Calculated properties

Task: estimate the r2SCAN meta-GGA result for Ru substituting for Al at the Σ5 (310)[001] symmetric tilt grain boundary in CsCl-type RuAl (one antisite atom per 0.84 nm²) (remark: not checked against measurements).
Answer: Rice-Wang change in the work of separation per antisite atom (negative if embrittling) (antisite atom at its most stable site on either fracture surface) 0.49 eV, change in the work of separation per area (antisite atom at its most stable site on either fracture surface) 0.09 J/m² and free-surface segregation energy from a substitutional site in bulk RuAl (negative if bound) (antisite atom at its most stable site on either fracture surface) 0.05 eV